First-principles data

Crystal  Space group  Case  Theory  Remark  Result
brookite TiO2  -  (001) in-plane biaxial strain of -0.5%  GGA-PBEsol  -  maximum distance from O to its first-shell neighbors 2.058 Å
PdNi3  P4/mmm  -  GGA-PBE  -  density of states N(E) averaged over approximately E_F ± 0.2 eV 1.716 states/eV per atom; spin polarisation in the vicinity of the Fermi level -78.05 %; highest spin moment of any atom 0.755 Bohr magnetons
ZrSnS3Se  P3m1  -  PW91  doubtful: it includes the strain energy of another functional's geometry  ΔH_f -0.81 eV per atom
ordered SnSi2.5Ge2.5C  R3m  uniaxial [0001] strain of +2%, laterally clamped  GGA-PBE  -  calculated energy gap 0.00 eV